| formula | case | theory | remark | result |
|---|---|---|---|---|
| a-In–Ga–Zn–O with cation ratio In:Ga:Zn = 10:1:1 | O atom (bonded to 3 In; 3.90 Å from the defect) at interstitial H (charge -1; as a hydroxyl; nearest metals In at 2.5 Å, In at 2.8 Å, In at 2.8 Å, Ga at 2.8 Å and Zn at 2.9 Å) | LAK on r2SCAN geometries | such values missed their lab check; a learned potential made the glass; it may ionize in a larger cell; metals trap two of the electrons, and in HSE06 such forms are almost never as stable as charge +1; includes a lasting rearrangement of the glass | ¹⁷O QCC (C_Q) 4.07 MHz |
| gas-phase reaction SiMe3(SiCl3) → SiMe3 + SiCl3 | - | PBE0-D3(BJ) | - | bond dissociation enthalpy (BDE) at 298 K 335.5 kJ/mol; entropy of reaction, ΔS_rxn (T = 298 K, P = 1 bar) 183 J/(mol K) |
| the reaction SiHI* → SiI* + H* on Si-terminated IrSi(011) (axes b < a < c) | - | harmonic transition-state theory on optB88-vdW//rev-vdW-DF2 | the same calculation in rev-vdW-DF2 missed its lab check on barriers; the saddle has no imaginary mode on a rigid slab | log10(k1/s⁻¹), forward step, T = 200 °C 8.4; log10(k1/s⁻¹), forward step, T = 300 °C 9.2; log10(k1/s⁻¹), forward step, T = 400 °C 9.7 |
| bare Ru(0001) slab | reaction Hf(NMe2)4 → C8H23HfN4* + H* (by C-H scission; Hf(NMe2)4 = tetrakis(dimethylamido)hafnium) at a full inhibitor layer of acetylacetone (enol) (bound by Hacac → C5H7O2* + ½ H2; 2.5 per nm²), less one molecule per cell,, 1.57 nm² supercell | optB88-vdW//r2SCAN+rVV10 | not checked against measurements | transition-state energy relative to the separated reactants -0.43 eV; Ea from the adsorbed state 0.67 eV; change in transition-state energy on inhibition, inhibited minus uninhibited, most favourable site on each surface 2.30 eV; E(adsorbed products) − E(separated reactants) -0.92 eV |